Relaxed structures from a DFT study of S on N's site at the threading mixed (a+c) dislocation in AlN (P63mc)

They can include metastable forms and reference structures, such as a clean host or a free molecule. Learned potentials proposed many of the starting structures, and made any amorphous part.

The defect in the dipole's cell (Al336N335S, charge +1), relaxed in r2SCAN:
672
Lattice="18.421 -18.8895 1.8583 18.7425 18.8895 -2.6399 0 0 9.9566" pbc="T T T"
N 13.561 11.749 -1.681
N 22.895 11.658 -1.55
N 16.713 11.742 -1.461
Al 27.484 7.239 -1.416
N 19.836 11.697 -1.425
Al 25.937 9.857 -1.276
N 21.569 14.377 -1.281
N 15.354 14.517 -1.338
N 18.498 14.417 -1.242
Al 24.432 7.212 -1.085
Al 13.517 9.894 -1.139
Al 26.063 4.586 -1.05
Al 15.118 7.187 -0.994
Al 22.876 9.874 -1.004
Al 24.464 12.523 -1.024
N 20.4 17.101 -0.973
N 17.324 17.165 -0.957
Al 18.262 7.21 -0.883
Al 21.367 7.203 -0.912
Al 16.663 9.913 -0.935
Al 19.792 9.893 -0.891
Al 15.16 12.654 -0.916
Al 27.89 2.042 -0.769
Al 16.836 4.509 -0.796
Al 19.956 4.518 -0.769
Al 23.031 4.525 -0.844
Al 18.315 12.598 -0.788
Al 21.413 12.57 -0.823
Al 31.41 1.244 -0.657
Al 24.833 1.866 -0.675
Al 34.501 0.996 -0.639
Al 18.677 1.818 -0.578
Al 21.76 1.823 -0.603
Al 17.021 15.344 -0.588
Al 20.095 15.288 -0.572
Al 29.557 -0.473 -0.507
Al 23.56 -0.868 -0.382
Al 26.606 -0.755 -0.389
N 31.867 4.674 -0.316
Al 18.927 18.019 -0.267
Al 9.443 0.45 -0.07
Al 33.412 3.709 -0.096
S 30.479 -4.169 0.016
N 7.099 4.414 -0.012
Al 28.353 -3.29 0.08
Al 6.556 0.778 0.056
Al 3.502 0.87 0.064
Al 27.17 -6.239 0.19
Al 13.177 -3.685 0.23
N 28.972 4.651 0.318
N 8.836 7.099 0.308
Al 5.433 3.537 0.39
N 10.376 4.268 0.482
N 27.434 7.254 0.463
N 10.405 9.914 0.467
Al 30.35 -6.368 0.643
N 8.718 -4.668 0.627
Al 8.622 3.429 0.605
N 25.895 9.883 0.608
Al 11.766 -6.375 0.702
Al 30.543 3.896 0.717
Al 7.194 6.204 0.705
N 11.966 7.113 0.661
N 7.172 -7.276 0.785
N 26.048 4.562 0.83
N 24.411 7.213 0.801
N 13.531 9.926 0.777
N 32.684 -1.532 0.947
Al 29.012 6.41 0.877
N 15.13 7.184 0.919
N 22.85 9.89 0.888
N 24.412 12.562 0.863
Al 10.255 -9.021 0.969
Al 10.273 -3.878 0.992
N 13.679 4.408 0.967
N 23.041 4.51 1.048
Al 10.361 6.116 1.048
N 18.27 7.206 1.021
N 21.363 7.201 0.983
Al 27.469 9.011 1.033
N 16.667 9.92 0.973
N 19.78 9.904 1.009
N 15.17 12.671 0.993
N 27.94 1.96 1.115
N 16.855 4.491 1.112
N 19.973 4.505 1.131
N 18.294 12.621 1.116
N 21.376 12.598 1.073
Al 8.745 -6.416 1.196
N 5.825 -4.576 1.163
N 31.44 1.377 1.237
N 24.866 1.83 1.225
Al 11.938 8.96 1.209
Al 32.467 -3.308 1.271
N 34.517 1.057 1.266
N 12.503 1.609 1.329
N 15.606 1.76 1.314
N 18.7 1.799 1.324
N 21.786 1.803 1.298
Al 25.978 6.351 1.303
N 20.035 15.324 1.327
N 16.949 15.365 1.312
N 29.548 -0.521 1.361
Al 27.615 3.752 1.385
Al 13.558 6.249 1.424
Al 24.408 8.987 1.367
Al 13.558 11.74 1.391
N 7.797 -1.97 1.496
N 20.516 -0.907 1.531
N 23.591 -0.895 1.516
N 26.645 -0.816 1.504
Al 12.162 3.434 1.543
Al 22.927 6.308 1.542
Al 15.089 9.003 1.472
Al 22.915 11.652 1.539
N 4.732 -1.835 1.604
N 11.321 -1.333 1.631
N 14.351 -0.998 1.633
N 17.435 -0.92 1.567
Al 34.31 -0.759 1.625
Al 24.609 3.64 1.64
Al 16.719 6.306 1.602
Al 19.841 6.309 1.636
Al 18.229 9.006 1.588
Al 21.335 8.988 1.554
Al 16.713 11.713 1.609
N 18.873 18.056 1.63
N 22.326 -14.386 1.712
N 19.209 -14.337 1.727
Al 7.387 -3.751 1.725
N 22.324 -3.616 1.731
Al 15.322 3.577 1.72
Al 19.839 11.683 1.655
Al 15.349 14.438 1.743
N 19.235 -3.615 1.752
N 25.431 -3.587 1.787
Al 31.311 -0.489 1.766
N 9.416 0.483 1.792
Al 18.451 3.61 1.777
Al 21.546 3.612 1.752
N 33.386 3.788 1.774
Al 18.477 14.391 1.836
Al 21.557 14.355 1.804
Al 18.849 -17.973 1.949
N 16.151 -14.271 1.883
N 20.933 -11.686 1.872
N 24.081 -11.735 1.933
N 22.547 -9.02 1.935
N 20.934 -6.318 1.874
N 24.057 -6.319 1.915
N 16.17 -3.636 1.861
N 28.511 -3.409 1.949
N 6.565 0.819 1.945
Al 23.367 0.924 1.938
Al 26.47 1.018 1.882
Al 29.592 1.427 1.925
N 17.834 -11.646 1.969
N 19.428 -8.993 1.957
N 17.839 -6.311 1.958
Al 4.404 -3.644 1.98
Al 14.128 0.83 2.01
N 3.519 0.899 1.962
Al 17.195 0.895 1.991
Al 20.278 0.907 1.974
Al 33.049 2.009 2.036
N 16.34 -8.982 2.126
N 25.693 -9.026 2.061
N 27.21 -6.255 2.098
N 13.151 -3.761 2.097
Al 17.312 17.129 2.121
Al 20.381 17.075 2.105
Al 20.735 -15.294 2.215
N 14.765 -11.611 2.24
N 14.776 -6.344 2.18
Al 19.01 -1.803 2.207
Al 22.088 -1.797 2.182
Al 25.175 -1.753 2.191
Al 28.265 -1.586 2.216
Al 11.175 0.519 2.177
Al 17.666 -15.252 2.295
Al 15.944 -1.827 2.281
Al 9.491 -1.494 2.333
Al 6.351 -1.018 2.279
Al 3.255 -0.922 2.337
N 5.456 3.574 2.297
Al 22.473 -12.617 2.426
N 13.265 -8.975 2.441
Al 20.799 -4.508 2.376
Al 23.903 -4.496 2.399
Al 12.899 -1.972 2.393
Al 19.374 -12.579 2.45
Al 20.98 -9.903 2.512
Al 19.399 -7.201 2.522
Al 22.497 -7.213 2.494
N 30.421 -6.177 2.53
Al 17.733 -4.508 2.451
Al 27.058 -4.401 2.542
N 8.64 3.438 2.497
N 30.408 3.697 2.485
Al 16.317 -12.535 2.637
Al 17.898 -9.879 2.615
Al 24.1 -9.932 2.558
Al 25.633 -7.196 2.6
N 11.714 -6.344 2.581
Al 14.716 -4.555 2.649
N 7.223 6.224 2.614
N 11.724 -11.599 2.658
Al 16.341 -7.205 2.688
Al 8.197 1.592 2.652
Al 5.118 1.744 2.658
Al 2.04 1.806 2.662
Al 27.237 -9.956 2.758
N 10.204 -8.997 2.85
N 10.145 -3.66 2.763
Al 31.955 4.605 2.799
N 28.956 6.363 2.757
Al 14.838 -9.856 2.873
Al 28.763 -7.139 2.896
N 27.423 8.982 2.917
Al 13.294 -12.482 3.028
Al 13.295 -7.21 3.004
N 10.417 6.123 2.97
N 8.688 -6.362 3.075
Al 11.703 -4.556 3.097
N 32.242 -3.43 3.09
Al 7.101 4.373 3.051
N 11.971 8.958 3.125
Al 30.55 -4.362 3.166
N 25.927 6.314 3.189
Al 11.787 -9.854 3.258
N 27.52 3.67 3.251
N 13.585 6.24 3.334
N 24.371 8.969 3.255
N 13.561 11.775 3.296
Al 10.263 -7.249 3.444
N 12.142 3.448 3.435
Al 29.082 4.624 3.433
N 22.888 6.282 3.436
Al 8.803 7.079 3.369
N 15.099 9.013 3.382
N 21.314 8.983 3.449
N 22.895 11.657 3.428
N 34.258 -0.748 3.511
N 24.549 3.595 3.531
N 16.713 6.297 3.507
N 19.816 6.294 3.535
N 18.223 9.01 3.49
Al 10.367 9.887 3.534
N 16.716 11.739 3.518
N 7.285 -3.664 3.59
N 31.299 -0.529 3.635
N 15.3 3.56 3.626
Al 10.417 4.289 3.566
Al 27.483 7.239 3.562
N 19.836 11.696 3.554
N 15.379 14.49 3.637
Al 8.838 -4.626 3.745
N 18.418 3.587 3.68
N 21.501 3.58 3.651
Al 11.947 7.115 3.721
Al 25.936 9.857 3.702
N 18.496 14.417 3.738
N 21.568 14.377 3.698
N 23.325 0.883 3.839
N 26.431 0.959 3.784
N 29.546 1.334 3.816
Al 13.504 9.921 3.845
N 18.864 -17.942 3.85
Al 7.221 -7.257 3.883
N 4.332 -3.597 3.871
N 14.101 0.797 3.905
N 17.161 0.863 3.89
N 20.238 0.873 3.875
N 33.034 2.05 3.918
Al 26.064 4.584 3.929
Al 24.432 7.212 3.893
Al 32.669 -1.601 4.002
Al 13.655 4.447 4.028
Al 15.114 7.193 3.985
Al 16.662 9.912 4.045
Al 22.876 9.874 3.975
Al 24.464 12.523 3.954
N 20.4 17.1 4.007
N 17.322 17.158 4.025
N 20.751 -15.266 4.117
N 18.973 -1.837 4.106
N 22.058 -1.831 4.083
N 25.157 -1.795 4.094
N 28.254 -1.673 4.111
N 11.156 0.551 4.052
Al 23.032 4.523 4.134
Al 18.262 7.21 4.096
Al 21.367 7.202 4.066
Al 19.791 9.893 4.088
Al 15.157 12.644 4.071
N 17.671 -15.218 4.189
N 15.905 -1.866 4.177
N 9.432 -1.384 4.235
N 6.291 -0.962 4.181
N 3.197 -0.876 4.236
Al 27.893 2.037 4.214
Al 16.835 4.51 4.182
Al 19.956 4.517 4.209
Al 18.314 12.597 4.191
Al 21.413 12.57 4.156
N 19.373 -12.558 4.346
N 22.486 -12.593 4.328
Al 5.84 -4.598 4.261
N 17.694 -4.537 4.344
N 20.776 -4.53 4.275
N 23.903 -4.518 4.306
N 12.881 -2.026 4.271
Al 34.509 1.001 4.344
Al 31.415 1.249 4.323
Al 24.841 1.858 4.304
N 20.976 -9.894 4.411
N 19.377 -7.209 4.418
N 22.493 -7.219 4.398
Al 12.504 1.672 4.4
Al 15.59 1.789 4.389
Al 18.678 1.818 4.4
Al 21.763 1.821 4.375
Al 17.014 15.339 4.402
Al 20.093 15.287 4.408
N 16.3 -12.511 4.523
N 17.877 -9.872 4.507
N 24.113 -9.924 4.466
N 25.649 -7.207 4.514
N 14.655 -4.59 4.533
N 27.085 -4.446 4.461
Al 29.578 -0.477 4.476
N 8.146 1.658 4.543
Al 17.387 -17.024 4.577
N 16.299 -7.218 4.577
Al 7.745 -2.045 4.596
Al 17.419 -0.896 4.645
Al 20.496 -0.889 4.609
Al 23.575 -0.873 4.594
Al 26.643 -0.789 4.591
N 1.993 1.847 4.56
N 5.076 1.791 4.557
N 27.267 -9.962 4.673
Al 4.705 -1.867 4.682
Al 11.293 -1.214 4.727
Al 14.338 -0.956 4.71
N 31.871 4.678 4.663
Al 18.924 18.018 4.711
Al 19.25 -14.367 4.81
Al 22.348 -14.415 4.787
N 14.798 -9.864 4.759
N 28.805 -7.162 4.794
Al 19.222 -3.597 4.831
Al 22.308 -3.596 4.806
N 13.246 -12.505 4.907
N 13.238 -7.238 4.888
Al 16.169 -3.61 4.946
Al 25.424 -3.556 4.864
Al 9.443 0.45 4.908
Al 33.414 3.712 4.883
Al 16.213 -14.305 4.975
Al 20.947 -11.698 4.951
Al 24.074 -11.749 5.002
Al 19.438 -8.99 5.038
Al 22.539 -9.017 5.01
Al 17.844 -6.297 5.042
Al 20.924 -6.305 4.952
Al 24.035 -6.305 4.987
N 11.619 -4.636 4.965
N 30.335 -4.336 5.016
Al 28.597 -3.441 5.043
Al 6.557 0.778 5.034
Al 3.503 0.87 5.043
N 7.099 4.414 4.966
Al 17.87 -11.657 5.056
N 11.739 -9.879 5.139
Al 25.667 -9.029 5.128
Al 16.367 -8.979 5.215
Al 27.168 -6.248 5.168
Al 13.178 -3.685 5.208
Al 14.82 -11.63 5.333
N 10.204 -7.28 5.323
Al 14.797 -6.323 5.274
N 28.968 4.656 5.294
N 8.835 7.098 5.286
Al 5.434 3.537 5.369
N 27.432 7.256 5.441
N 10.4 9.911 5.449
Al 13.309 -8.986 5.536
Al 30.342 -6.206 5.506
N 10.376 4.269 5.46
N 8.718 -4.668 5.605
Al 8.623 3.429 5.583
N 11.966 7.114 5.639
N 25.894 9.884 5.587
Al 11.766 -6.375 5.68
Al 30.54 3.909 5.69
Al 7.194 6.204 5.683
Al 11.784 -11.623 5.757
N 7.172 -7.276 5.763
N 26.048 4.563 5.809
N 24.41 7.213 5.779
N 13.517 9.946 5.759
N 24.411 12.562 5.841
Al 10.255 -9.02 5.947
N 32.676 -1.537 5.892
N 13.679 4.409 5.945
Al 29.011 6.413 5.856
N 15.127 7.19 5.896
N 22.849 9.89 5.866
Al 10.273 -3.877 5.971
N 23.04 4.51 6.026
Al 10.362 6.117 6.026
N 18.268 7.208 5.999
N 21.363 7.202 5.961
Al 27.469 9.012 6.012
N 16.664 9.925 5.952
N 19.779 9.905 5.987
N 15.15 12.673 5.98
N 5.825 -4.576 6.141
Al 32.419 -3.343 6.11
N 27.945 1.96 6.097
N 16.854 4.493 6.089
N 19.972 4.506 6.109
N 18.288 12.622 6.094
N 21.373 12.599 6.052
Al 8.744 -6.416 6.175
N 34.519 1.046 6.248
N 31.448 1.364 6.22
N 24.867 1.83 6.202
Al 11.935 8.963 6.184
N 29.561 -0.521 6.345
N 12.503 1.609 6.308
N 15.606 1.761 6.293
N 18.7 1.8 6.302
N 21.787 1.803 6.276
Al 25.978 6.351 6.281
Al 24.408 8.987 6.345
Al 13.51 11.784 6.345
N 20.026 15.323 6.306
N 16.925 15.36 6.299
Al 27.615 3.753 6.363
Al 13.558 6.251 6.402
Al 15.082 9.015 6.444
N 17.341 -16.988 6.473
N 7.797 -1.97 6.475
N 17.436 -0.92 6.545
N 20.517 -0.907 6.509
N 23.594 -0.895 6.493
N 26.649 -0.822 6.481
Al 12.162 3.435 6.521
Al 22.926 6.308 6.52
Al 21.334 8.989 6.532
Al 22.913 11.653 6.517
N 4.732 -1.835 6.583
N 11.321 -1.333 6.609
N 14.352 -0.997 6.611
Al 34.298 -0.775 6.602
Al 24.609 3.64 6.616
Al 16.717 6.309 6.579
Al 19.84 6.31 6.614
Al 18.226 9.009 6.565
Al 16.7 11.722 6.587
Al 19.835 11.685 6.633
N 18.865 18.055 6.607
N 22.327 -14.386 6.691
N 19.211 -14.336 6.705
Al 7.387 -3.751 6.703
N 19.237 -3.614 6.73
N 22.331 -3.615 6.709
Al 15.322 3.578 6.698
Al 21.546 3.613 6.73
Al 15.274 14.462 6.685
N 16.171 -3.636 6.839
N 25.454 -3.581 6.77
Al 31.32 -0.501 6.753
N 9.416 0.483 6.77
Al 18.45 3.611 6.755
N 33.388 3.785 6.753
Al 18.462 14.391 6.813
Al 21.552 14.356 6.782
Al 18.852 -17.972 6.928
N 16.153 -14.27 6.861
N 20.933 -11.685 6.851
N 24.081 -11.735 6.912
N 17.835 -11.645 6.948
N 19.429 -8.992 6.935
N 22.548 -9.019 6.914
N 17.84 -6.31 6.936
N 20.936 -6.317 6.853
N 24.06 -6.319 6.893
N 6.565 0.819 6.924
N 3.519 0.898 6.941
Al 23.367 0.925 6.914
Al 26.47 1.017 6.853
Al 29.602 1.432 6.904
N 25.692 -9.025 7.04
Al 4.403 -3.644 6.958
N 28.623 -3.447 6.957
Al 14.128 0.83 6.988
Al 17.196 0.896 6.969
Al 20.278 0.907 6.952
Al 33.051 2.004 7.013
N 16.341 -8.982 7.104
N 27.207 -6.256 7.078
N 13.151 -3.761 7.075
Al 17.299 17.127 7.096
Al 20.375 17.075 7.082
Al 20.736 -15.293 7.193
N 14.767 -11.609 7.218
N 14.777 -6.344 7.158
Al 19.011 -1.803 7.185
Al 22.089 -1.796 7.159
Al 25.174 -1.749 7.169
Al 28.264 -1.586 7.154
Al 11.175 0.519 7.156
Al 17.668 -15.25 7.274
Al 15.945 -1.827 7.259
Al 9.491 -1.493 7.311
Al 6.35 -1.018 7.257
Al 3.254 -0.922 7.316
N 5.456 3.574 7.276
Al 19.374 -12.578 7.428
Al 22.474 -12.616 7.404
N 13.266 -8.975 7.42
N 30.376 -6.152 7.418
Al 17.734 -4.508 7.429
Al 20.802 -4.507 7.353
Al 23.909 -4.495 7.37
Al 12.9 -1.972 7.371
Al 20.98 -9.902 7.49
Al 24.1 -9.931 7.536
Al 19.4 -7.2 7.501
Al 22.498 -7.212 7.472
Al 27.06 -4.409 7.498
N 8.64 3.438 7.475
N 30.407 3.693 7.456
Al 16.318 -12.533 7.615
N 11.724 -11.597 7.637
Al 17.898 -9.879 7.594
Al 25.633 -7.197 7.582
N 11.714 -6.344 7.559
Al 14.716 -4.554 7.627
Al 30.322 -4.253 7.619
Al 8.197 1.592 7.63
Al 5.118 1.744 7.636
Al 2.039 1.806 7.64
N 7.222 6.223 7.592
Al 27.236 -9.956 7.735
Al 16.342 -7.204 7.666
N 10.145 -3.66 7.742
N 28.957 6.362 7.736
N 10.204 -8.996 7.828
Al 28.779 -7.132 7.838
Al 31.955 4.6 7.776
Al 14.838 -9.855 7.851
N 32.194 -3.426 7.916
N 10.416 6.121 7.948
N 27.423 8.982 7.895
Al 13.295 -12.478 8.007
Al 13.295 -7.209 7.982
Al 7.101 4.372 8.029
N 8.688 -6.362 8.053
Al 11.703 -4.555 8.075
N 11.971 8.952 8.103
Al 11.787 -9.852 8.236
N 27.52 3.675 8.228
N 25.927 6.315 8.167
N 24.371 8.969 8.233
N 13.585 6.239 8.313
Al 8.802 7.076 8.347
Al 10.262 -7.248 8.422
N 12.141 3.447 8.413
Al 29.086 4.622 8.413
N 22.887 6.284 8.414
N 15.108 9.004 8.355
N 21.315 8.983 8.427
N 34.234 -0.761 8.491
N 24.547 3.599 8.508
Al 10.415 4.288 8.544
N 16.715 6.295 8.484
N 19.816 6.294 8.513
N 18.224 9.011 8.468
Al 10.361 9.873 8.508
N 7.284 -3.664 8.569
N 31.288 -0.543 8.63
N 15.3 3.559 8.604
N 21.5 3.581 8.629
Al 8.837 -4.626 8.723
N 18.418 3.586 8.658
Al 11.946 7.109 8.7
N 18.865 -17.943 8.829
N 4.329 -3.597 8.849
N 23.32 0.886 8.816
N 26.418 0.975 8.755
N 29.542 1.335 8.792
Al 7.22 -7.257 8.861
N 14.101 0.796 8.883
N 17.16 0.862 8.868
N 20.236 0.873 8.853
N 33.029 2.047 8.894
N 28.197 -1.629 9.049
Al 32.644 -1.643 8.978
N 11.155 0.551 9.03
Al 13.655 4.446 9.006
N 20.751 -15.266 9.095
N 18.97 -1.837 9.084
N 22.05 -1.831 9.06
N 25.138 -1.788 9.072
N 17.671 -15.22 9.168
Al 5.838 -4.598 9.239
N 12.88 -2.027 9.249
N 15.903 -1.866 9.155
N 9.431 -1.384 9.213
N 6.289 -0.963 9.159
N 3.193 -0.876 9.215
N 19.372 -12.559 9.325
N 22.486 -12.593 9.307
N 17.691 -4.537 9.322
N 20.769 -4.531 9.252
N 23.88 -4.523 9.275
N 20.975 -9.895 9.389
N 24.113 -9.924 9.444
N 19.376 -7.21 9.396
N 22.491 -7.221 9.376
N 27.029 -4.439 9.405
Al 12.503 1.672 9.379
Al 15.589 1.789 9.368
N 16.3 -12.512 9.501
N 17.877 -9.873 9.486
N 25.652 -7.205 9.495
N 14.654 -4.59 9.511
N 8.145 1.658 9.521
N 1.991 1.847 9.538
N 5.074 1.791 9.535
Al 17.387 -17.028 9.556
N 16.299 -7.219 9.555
Al 7.744 -2.045 9.574
Al 17.417 -0.896 9.624
Al 20.491 -0.888 9.587
N 27.264 -9.965 9.651
N 14.798 -9.865 9.737
Al 4.702 -1.867 9.661
Al 11.292 -1.215 9.705
Al 14.337 -0.956 9.688
Al 19.249 -14.368 9.788
Al 22.348 -14.415 9.765
N 28.818 -7.163 9.771
Al 19.218 -3.597 9.81
Al 22.295 -3.597 9.784
Al 25.376 -3.554 9.84
N 13.246 -12.508 9.885
Al 20.946 -11.698 9.929
N 13.237 -7.238 9.866
Al 20.923 -6.305 9.93
N 11.619 -4.636 9.943
Al 16.168 -3.61 9.925
Al 16.213 -14.307 9.954
Al 17.869 -11.658 10.034
Al 24.073 -11.749 9.981
Al 19.437 -8.99 10.017
Al 22.538 -9.018 9.988
Al 17.843 -6.298 10.02
Al 24.032 -6.306 9.966
N 11.74 -9.879 10.117
Al 25.666 -9.029 10.107
Al 16.367 -8.98 10.193
Al 14.82 -11.632 10.312
N 10.204 -7.281 10.301
Al 14.797 -6.323 10.252
Al 13.309 -8.986 10.515
Al 11.785 -11.624 10.736
N 17.336 -16.992 11.451
